First-principles data

a-HfO2 with a surface OH coverage of 6.7 per nm², reaction MoCl5 → MoCl4* + Cl* at a full inhibitor layer of acetylacetone (enol) (bound by Hacac + OH* → C5H7O2* + H2O; 3.3 per nm²), lateral cell area 1.19 nm², under 10 Pa of gas by transition-state theory on HSE06-D3(BJ)//r2SCAN+rVV10 (remark: not checked against measurements; an electron may have moved between the precursor and the surface; from a constrained structure, not a true saddle; its electronic state is in doubt; one patch of a glass that a learned potential made; the adsorbed precursor is ionized, so this holds only at about one per cell; the top may be a constrained point on the way into the layer; the top of the way in, as none of the reaction's own was located; with estimated vibrations) => log10 of the first-order rate constant for reaction of the adsorbed species, in s⁻¹, at 400 °C -4.5